Relaxed structures from a DFT study of a regular Si-O bond near the interface of SiO2 on the polar faces of GaN

They can include metastable forms and reference structures, such as a clean host or a free molecule. Learned potentials proposed many of the starting structures, and made any amorphous part.

A reaction's end (Ga79H8N75O73Si33), relaxed in HSE06:
268
Lattice="11.4786 0 0 -0.4415 11.4701 0 0.483 -0.349 25.1699" pbc="T T T"
N 2.307 8.866 0.448
N 8.459 7.224 0.513
N 4.594 11.135 0.626
N 9.381 4.202 0.708
N 3.224 5.749 0.724
N 0.12 6.498 0.727
N 5.411 8.025 0.705
N 6.248 4.896 0.752
N 10.711 9.582 0.834
N 1.891 0.478 0.857
N 10.312 1.206 0.916
N 7.197 1.942 0.91
N 1.009 3.485 0.858
N 7.719 10.369 0.858
N 4.11 2.737 0.974
Ga 4.074 9.365 1.229
Ga 8.013 5.451 1.268
Ga 1.882 7.08 1.272
Ga 10.255 7.753 1.26
Ga 7.199 8.562 1.333
Ga 1.031 10.105 1.322
Ga 6.76 0.131 1.401
Ga 3.717 0.901 1.367
Ga 8.976 2.451 1.444
Ga 2.763 4.011 1.442
Ga 11.123 4.757 1.369
Ga 4.997 6.216 1.38
Ga 0.563 1.719 1.505
Ga 5.878 3.202 1.532
Ga 9.455 10.906 1.499
N 10.249 7.789 3.248
N 4.09 9.331 3.227
N 3.676 0.904 3.342
N 11.145 4.737 3.325
N 8.057 5.51 3.258
N 4.984 6.269 3.319
N 1.897 7.06 3.254
N 7.188 8.549 3.285
N 1.021 10.083 3.284
N 6.751 0.134 3.356
N 0.581 1.691 3.424
N 8.95 2.452 3.395
N 5.866 3.205 3.444
N 2.765 3.991 3.374
N 9.416 10.859 3.422
Ga 0.119 6.536 3.905
Ga 8.505 7.273 3.939
Ga 5.412 8.062 3.926
Ga 2.347 8.829 3.933
Ga 10.741 9.553 3.948
Ga 1.909 0.389 3.969
Ga 10.287 1.183 4.027
Ga 7.189 1.914 4.014
Ga 4.082 2.694 4.006
Ga 0.997 3.487 3.999
Ga 9.373 4.255 3.965
Ga 6.314 5.011 3.982
Ga 3.214 5.784 3.951
Ga 7.635 10.327 3.975
Ga 4.542 11.092 3.966
N 1.893 0.388 5.921
N 7.173 1.924 5.948
N 0.996 3.47 5.929
N 9.369 4.253 5.915
N 6.303 5.011 5.928
N 3.227 5.771 5.896
N 0.125 6.53 5.878
N 8.504 7.284 5.901
N 5.424 8.058 5.897
N 2.349 8.836 5.894
N 10.746 9.564 5.9
N 7.635 10.33 5.928
N 4.544 11.097 5.928
N 10.285 1.171 5.972
N 4.076 2.701 5.955
Ga 8.938 2.46 6.536
Ga 11.146 4.739 6.529
Ga 1.904 7.045 6.503
Ga 10.269 7.798 6.536
Ga 9.414 10.825 6.544
Ga 6.755 0.135 6.567
Ga 3.65 0.9 6.555
Ga 0.594 1.68 6.565
Ga 5.857 3.225 6.555
Ga 2.749 4.002 6.555
Ga 8.052 5.517 6.591
Ga 4.982 6.279 6.57
Ga 7.187 8.553 6.569
Ga 4.111 9.317 6.573
Ga 1.014 10.087 6.573
N 1.927 7.048 8.431
N 6.764 0.14 8.522
N 3.642 0.903 8.505
N 0.607 1.67 8.521
N 8.921 2.456 8.462
N 5.844 3.231 8.501
N 2.717 4.013 8.494
N 11.14 4.718 8.472
N 4.988 6.274 8.533
N 10.262 7.8 8.489
N 7.197 8.558 8.533
N 4.126 9.316 8.547
N 1.015 10.094 8.548
N 9.434 10.812 8.493
N 8.031 5.511 8.554
Ga 10.268 1.175 9.008
Ga 0.158 6.522 8.997
Ga 7.164 1.95 9.125
Ga 4.049 2.731 9.057
Ga 9.371 4.223 9.124
Ga 2.332 8.797 9.137
Ga 4.546 11.135 9.119
Ga 1.907 0.397 9.223
Ga 0.975 3.462 9.18
Ga 6.263 4.987 9.237
Ga 3.213 5.775 9.173
Ga 8.511 7.285 9.194
Ga 5.461 8.027 9.201
Ga 10.748 9.545 9.203
Ga 7.673 10.342 9.161
N 10.233 1.185 10.884
N 3.986 2.761 10.94
N 0.221 6.522 10.862
N 7.124 1.958 11.072
N 9.355 4.207 11.061
N 3.226 5.768 11.095
N 2.373 8.802 11.085
N 7.741 10.37 11.108
N 4.533 11.152 11.1
N 0.896 3.431 11.201
N 6.215 4.958 11.249
N 8.508 7.272 11.172
N 5.483 8.053 11.22
N 10.791 9.487 11.241
N 1.929 0.407 11.28
Ga 4.127 9.342 11.46
Ga 11.102 4.844 11.596
Ga 6.798 0.162 11.689
Ga 3.747 1.05 11.726
Ga 0.434 1.575 11.688
Ga 8.921 2.416 11.653
Ga 5.718 3.12 11.714
Ga 10.347 7.597 11.66
Ga 9.539 10.909 11.666
Ga 2.714 4 11.78
Ga 8.019 5.45 11.764
Ga 1.893 7.002 11.775
Ga 7.269 8.623 11.877
Ga 1.095 10.034 11.916
Ga 4.911 6.27 11.954
O 10.627 6.04 13.049
O 10.957 0.328 13.169
O 4.874 2.053 13.196
H 2.724 3.932 13.309
H 1.674 6.938 13.288
O 6.644 -0.153 13.43
O 8.949 1.994 13.415
O 8.188 5.3 13.552
O 7.399 8.953 13.667
O 1.478 9.759 13.66
O 4.782 6.388 13.78
Si 9.826 0.93 14.236
Si 9.606 5.574 14.238
Si 7.071 10.369 14.388
O 8.496 11.129 14.729
Si 4.951 2.419 14.801
O 6.057 3.623 14.876
O 3.145 8.063 14.937
O 10.145 4.249 14.963
Si 2.377 9.484 14.951
O 3.544 10.621 14.968
Si 3.925 6.662 15.12
O 3.505 2.908 15.326
O 2.816 5.473 15.313
O 9.616 6.818 15.271
O 10.588 1.677 15.448
O 5.415 1.19 15.726
O 0.979 3.494 15.681
O 6.105 10.246 15.696
Si 10.893 3.197 15.927
Si 2.489 4.015 15.926
O 7.373 5.817 16.032
Si 4.737 11.073 15.971
Si 6.778 4.292 16.165
O 1.515 9.57 16.301
Si 8.518 6.921 16.439
O 4.789 6.756 16.531
O 7.904 3.275 16.703
O 8.181 8.494 16.671
O 10.484 9.852 16.857
O 5.626 4.418 17.301
O 10.349 3.326 17.464
O 2.619 4.108 17.51
Si 0.478 9.582 17.509
Si 9.009 9.628 17.494
O 4.246 10.803 17.486
O 8.092 10.945 17.686
Si 5.275 5.909 17.848
O 9.121 6.437 17.858
Si 8.823 3.177 18.042
O 0.522 8.158 18.301
O 0.887 10.785 18.531
O 6.611 6.395 18.68
O 8.573 1.794 18.816
Si 2.746 4.856 18.916
O 4.069 5.799 18.911
Si 4.871 -0.177 19.016
Si 8.002 0.297 18.993
O 9.374 9.186 19.014
O 8.366 4.333 19.09
Si 8.146 5.939 19.055
O 6.414 0.264 19.158
O 1.461 5.795 19.201
O 3.992 1.163 19.263
Si 0.991 7.291 19.591
O 2.894 3.645 19.953
O 3.996 10.063 20.002
Si 1.181 -0.152 20.06
O 2.27 8.035 20.234
O 1.65 1.381 20.282
Si 3.124 2.089 20.279
O 8.144 11.069 20.339
O 8.618 6.594 20.443
H 6.341 8.219 20.412
Si 9.426 10.095 20.359
O 10.682 11.099 20.484
O 11.236 7.13 20.65
H 6.271 8.74 20.938
Si 2.857 9.368 20.935
O 1.653 10.438 21.052
Si 9.77 7.355 21.29
O 9.478 8.939 21.47
O 3.961 2.181 21.655
O 5.356 0.048 22.358
O 3.242 8.927 22.457
Si 4.83 1.486 22.806
O 9.646 6.761 22.817
O 4.934 4.507 23.503
O 1.138 7.655 23.527
O 5.718 8.98 23.453
O 9.794 2.248 23.625
O 6.034 2.26 23.572
O 8.367 4.425 23.647
O 11.06 4.614 23.553
O 2.339 5.051 23.572
O 1.122 1.186 23.748
O 6.972 6.582 23.666
O 7.791 -0.234 23.83
O 4.273 6.931 23.821
Si 2.308 8.705 23.784
O 8.316 8.65 23.837
Ga 5.603 10.723 23.809
O 9.908 10.662 23.847
Ga 0.776 5.906 23.937
Si 8.527 7.066 23.943
O 1.673 10.208 23.883
O 3.697 1.054 23.953
Ga 6.606 4.017 23.969
Ga 10.856 0.903 24.111
Si 9.796 3.784 24.055
Si 3.785 5.399 24.098
Si 5.736 7.572 24.108
Si 2.321 0.287 24.269
Si 8.444 10.179 24.262
H 1.502 3.08 25.007
H 11.138 9.354 24.989
H 7.652 1.555 25.056
H 4.671 2.401 25.13

A reaction's end (Ga79H8N75O73Si33), relaxed in HSE06:
268
Lattice="11.4786 0 0 -0.4415 11.4701 0 0.483 -0.349 25.1699" pbc="T T T"
N 5.44 7.957 0.518
N 8.577 7.259 0.567
N 2.345 8.803 0.602
N 9.418 4.17 0.678
N 6.316 4.883 0.75
N 3.256 5.719 0.742
N 4.627 11.219 0.749
N 0.175 6.447 0.751
N 10.767 9.558 0.843
N 1.927 0.419 0.858
N 10.339 1.147 0.902
N 7.242 1.931 0.912
N 1.041 3.433 0.857
N 7.714 10.347 0.867
N 4.143 2.729 1.002
Ga 4.104 9.376 1.187
Ga 8.086 5.447 1.266
Ga 5.045 6.209 1.332
Ga 1.916 7.064 1.343
Ga 10.345 7.734 1.307
Ga 7.199 8.528 1.296
Ga 3.717 0.909 1.449
Ga 9.028 2.423 1.435
Ga 11.158 4.716 1.374
Ga 1.092 10.048 1.355
Ga 6.796 0.138 1.467
Ga 0.596 1.658 1.488
Ga 5.92 3.191 1.543
Ga 2.785 3.985 1.461
Ga 9.478 10.85 1.493
N 4.144 9.318 3.228
N 11.177 4.713 3.331
N 8.1 5.495 3.252
N 5.021 6.26 3.286
N 1.93 7.03 3.309
N 10.3 7.772 3.282
N 7.208 8.525 3.259
N 1.052 10.07 3.323
N 6.793 0.129 3.4
N 3.693 0.899 3.4
N 0.608 1.668 3.416
N 8.987 2.435 3.388
N 2.794 3.975 3.388
N 9.444 10.829 3.42
N 5.902 3.195 3.451
Ga 0.154 6.508 3.938
Ga 8.539 7.263 3.932
Ga 5.442 8.048 3.93
Ga 2.393 8.816 3.938
Ga 1.925 0.372 4
Ga 10.315 1.158 4.025
Ga 7.229 1.912 4.033
Ga 4.115 2.688 4.031
Ga 1.025 3.461 4.006
Ga 9.408 4.235 3.971
Ga 6.349 5.008 3.975
Ga 3.258 5.766 3.962
Ga 10.779 9.539 3.972
Ga 7.667 10.3 3.981
Ga 4.574 11.074 3.98
N 1.914 0.382 5.946
N 1.021 3.458 5.938
N 9.396 4.244 5.921
N 6.332 5.006 5.924
N 3.262 5.76 5.907
N 0.152 6.515 5.903
N 8.53 7.276 5.899
N 5.453 8.045 5.902
N 2.381 8.827 5.907
N 10.772 9.555 5.922
N 7.662 10.315 5.935
N 4.571 11.088 5.942
N 10.309 1.16 5.974
N 7.202 1.921 5.963
N 4.106 2.698 5.974
Ga 8.968 2.452 6.548
Ga 11.172 4.727 6.545
Ga 1.935 7.036 6.512
Ga 10.293 7.787 6.546
Ga 6.783 0.127 6.571
Ga 3.676 0.893 6.564
Ga 0.614 1.671 6.581
Ga 5.886 3.224 6.565
Ga 2.772 3.996 6.566
Ga 8.079 5.51 6.595
Ga 5.013 6.27 6.581
Ga 7.213 8.542 6.577
Ga 4.14 9.307 6.581
Ga 1.042 10.076 6.586
Ga 9.439 10.817 6.555
N 1.948 7.043 8.441
N 6.787 0.139 8.527
N 3.662 0.902 8.513
N 0.624 1.67 8.536
N 8.944 2.456 8.474
N 5.865 3.235 8.511
N 2.734 4.013 8.505
N 11.159 4.714 8.488
N 5.011 6.272 8.542
N 10.281 7.795 8.5
N 7.218 8.555 8.541
N 9.454 10.812 8.503
N 8.052 5.509 8.561
N 4.15 9.312 8.556
N 1.036 10.089 8.561
Ga 10.287 1.173 9.024
Ga 0.178 6.52 9.01
Ga 7.184 1.95 9.129
Ga 4.068 2.73 9.06
Ga 9.39 4.223 9.14
Ga 2.355 8.793 9.143
Ga 4.566 11.133 9.12
Ga 1.926 0.395 9.228
Ga 0.994 3.462 9.196
Ga 3.236 5.774 9.184
Ga 8.531 7.283 9.204
Ga 5.482 8.025 9.212
Ga 10.765 9.542 9.21
Ga 7.693 10.34 9.169
Ga 6.283 4.989 9.251
N 10.248 1.19 10.9
N 3.998 2.766 10.941
N 0.235 6.526 10.878
N 7.137 1.964 11.074
N 9.367 4.215 11.081
N 3.243 5.773 11.106
N 2.391 8.804 11.09
N 7.755 10.375 11.115
N 4.546 11.158 11.1
N 0.908 3.439 11.219
N 8.522 7.277 11.179
N 5.498 8.058 11.229
N 10.801 9.492 11.244
N 1.941 0.412 11.287
N 6.225 4.967 11.266
Ga 4.144 9.349 11.467
Ga 11.113 4.854 11.619
Ga 6.811 0.167 11.687
Ga 3.761 1.054 11.722
Ga 0.449 1.582 11.696
Ga 8.932 2.42 11.664
Ga 5.731 3.128 11.716
Ga 10.359 7.604 11.673
Ga 9.55 10.912 11.682
Ga 2.732 4.006 11.787
Ga 8.029 5.46 11.78
Ga 1.91 7.007 11.786
Ga 7.282 8.628 11.883
Ga 1.105 10.035 11.905
Ga 4.92 6.283 11.978
O 10.623 6.07 13.069
O 10.941 0.323 13.192
O 4.893 2.083 13.195
H 2.748 3.943 13.315
H 1.698 6.939 13.301
O 6.629 -0.16 13.422
O 8.936 1.998 13.424
O 8.18 5.341 13.572
O 1.458 9.739 13.645
O 7.405 8.959 13.674
O 4.758 6.454 13.802
Si 9.809 0.934 14.252
Si 9.599 5.603 14.258
Si 7.054 10.371 14.389
O 8.465 11.144 14.75
Si 4.948 2.451 14.797
O 6.028 3.674 14.899
O 3.52 10.647 14.93
O 10.139 4.264 14.956
O 3.098 8.086 15.017
Si 2.345 9.514 14.952
Si 3.899 6.69 15.15
O 3.49 2.911 15.316
O 2.803 5.482 15.308
O 9.603 6.827 15.317
O 10.565 1.692 15.463
O 5.425 1.212 15.699
O 0.967 3.502 15.678
O 6.066 10.245 15.682
Si 10.878 3.214 15.929
Si 2.477 4.022 15.914
Si 4.712 11.1 15.936
O 7.334 5.86 16.062
Si 6.75 4.333 16.192
O 1.447 9.679 16.27
Si 8.483 6.958 16.463
O 4.752 6.762 16.573
O 7.891 3.322 16.709
O 8.126 8.53 16.659
O 10.383 9.952 16.788
O 5.612 4.438 17.344
Si 0.365 9.621 17.436
O 4.194 10.871 17.446
O 10.337 3.367 17.465
O 2.623 4.112 17.497
Si 8.931 9.696 17.462
O 7.988 10.992 17.663
Si 5.234 5.922 17.897
O 9.06 6.506 17.904
Si 8.811 3.221 18.046
O 0.332 8.132 18.102
O 0.761 10.758 18.533
O 8.561 1.834 18.811
O 6.559 6.406 18.759
Si 2.667 4.886 18.892
O 4.013 5.798 18.948
Si 4.806 -0.087 18.968
Si 7.927 0.361 18.969
O 9.324 9.264 18.979
O 6.339 0.391 19.119
O 8.353 4.37 19.102
O 1.369 5.831 19.097
Si 8.11 5.974 19.103
O 3.904 1.242 19.221
Si 0.884 7.346 19.409
O 2.186 8.167 19.863
O 3.955 10.148 19.942
O 2.74 3.687 19.955
Si 1.091 -0.154 20.055
O 1.547 1.389 20.235
Si 2.999 2.125 20.241
Si 9.334 10.147 20.341
O 8.045 11.109 20.312
O 8.609 6.589 20.51
O 10.598 11.13 20.517
O 11.199 7.26 20.56
Si 2.784 9.366 20.766
O 1.601 10.446 21.018
Si 9.765 7.429 21.285
O 9.348 8.986 21.449
O 3.811 2.215 21.637
O 3.185 8.684 22.149
H 5.829 6.539 22.182
O 5.391 0.174 22.351
O 6.136 7.369 22.554
Si 4.721 1.554 22.767
O 9.797 6.933 22.858
O 8.381 4.185 23.532
O 11.049 4.636 23.529
O 5.177 5.038 23.542
O 9.953 2.169 23.605
O 5.815 2.451 23.551
O 2.382 4.875 23.61
O 1.265 7.582 23.576
O 1.148 0.875 23.673
Si 2.605 8.489 23.705
O 7.707 -0.312 23.805
O 9.828 10.533 23.841
H 7.541 6.207 23.863
O 3.866 7.081 23.882
Si 5.422 7.752 23.948
O 8.026 8.578 23.87
O 4.876 9.231 23.921
O 2.087 10.06 23.869
Ga 5.479 10.919 23.918
O 3.689 1.072 23.968
Si 9.844 3.705 24.015
Ga 6.643 4.026 24
Ga 0.83 5.859 23.95
Si 8.665 7.087 24.005
Ga 10.894 0.75 24.103
Si 3.755 5.432 24.149
Si 2.412 0.127 24.262
Si 8.356 10.114 24.271
H 1.558 3.061 25.006
H 11.221 9.28 24.994
H 7.711 1.53 25.061
H 4.692 2.353 25.156
